DFT results

* CH₂CNHC adsorbed on the Ru(0001) surface: optB88-vdW//rev-vdW-DF2 (remark: the same calculation in rev-vdW-DF2 missed its lab check) ΔE_form with CH₄, NH₃ and H₂ gases as the energy reference 3.22 eV